Simulation summary

molecular H2 at an interstitial site in a-In-Zn-O (In:Zn atomic ratio 2:1) | HSE06 (relaxed in HSE06) (remark: a learned potential made the glass; not checked against measurements; only 4 of 8 sites gave a value) | standard deviation over sites beside voids of the lowest single-hop barrier (charge 0, from one H on metal and a hydroxyl to H2) 0.32 eV | standard deviation across sites adjoining voids of the lowest barrier height ΔE‡ for one-step conversion of H2 to M–H plus hydroxyl (net charge 0) 0.11 eV | std. dev. among sites neighboring voids of the lowest single-hop Ea for H2 migration (charge 0) 0.31 eV
molecular H2 at an interstitial site in a-In-Zn-O (In:Zn atomic ratio 1:2) | r2SCAN (remark: a learned potential made the glass; not checked against measurements) | standard deviation across sites adjoining voids of the lowest barrier height ΔE‡ for one-step conversion of H2 to M–H plus hydroxyl (net charge 0) 0.10 eV | std. dev. among sites neighboring voids of the lowest single-hop Ea for H2 migration (charge 0) 0.25 eV
H2_i molecule in a-In-Ga-Zn-O at an In:Ga:Zn atomic ratio of 1:2:1 | HISS (remark: a learned potential made the glass; not checked against measurements) | standard deviation across sites adjoining voids of the lowest barrier height ΔE‡ for one-step conversion of H2 to M–H plus hydroxyl (net charge 0) 0.27 eV | std. dev. among sites neighboring voids of the lowest single-hop Ea for H2 migration (charge 0) 0.49 eV
H2_i molecule in a-In-Ga-Zn-O at an In:Ga:Zn atomic ratio of 1:4:1 | HSE06 (remark: a learned potential made the glass; not checked against measurements) | std. dev. among sites neighboring voids of the lowest single-hop Ea for H2 migration (charge 0) 0.53 eV | standard deviation across sites adjoining voids of the lowest barrier height ΔE‡ for one-step conversion of H2 to M–H plus hydroxyl (net charge 0) 0.32 eV
molecule of H2 occupying an interstice of the amorphous InGaZnO4 network | HSE06 (remark: a learned potential made the glass; not checked against measurements) | standard deviation across sites adjoining voids of the lowest barrier height ΔE‡ for one-step conversion of H2 to M–H plus hydroxyl (net charge 0) 0.14 eV | std. dev. among sites neighboring voids of the lowest single-hop Ea for H2 migration (charge 0) 0.53 eV
an interstitial H2 molecule in amorphous In-Ga oxide (In:Ga = 3:1) | HISS (remark: a learned potential made the glass; not checked against measurements) | standard deviation across sites adjoining voids of the lowest barrier height ΔE‡ for one-step conversion of H2 to M–H plus hydroxyl (net charge 0) 0.19 eV | std. dev. among sites neighboring voids of the lowest single-hop Ea for H2 migration (charge 0) 0.65 eV
molecular H2 at an interstitial site in a-In-Ga-O (In:Ga atomic ratio 1:5) | HSE06 (remark: a learned potential made the glass; not checked against measurements) | std. dev. among sites neighboring voids of the lowest single-hop Ea for H2 migration (charge 0) 0.36 eV | standard deviation across sites adjoining voids of the lowest barrier height ΔE‡ for one-step conversion of H2 to M–H plus hydroxyl (net charge 0) 0.22 eV
molecular H2 at an interstitial site in a-Ga-Zn-O (Ga:Zn atomic ratio 1:5) | HSE06 (remark: a learned potential made the glass; not checked against measurements) | standard deviation across sites adjoining voids of the lowest barrier height ΔE‡ for one-step conversion of H2 to M–H plus hydroxyl (net charge 0) 0.22 eV | std. dev. among sites neighboring voids of the lowest single-hop Ea for H2 migration (charge 0) 0.28 eV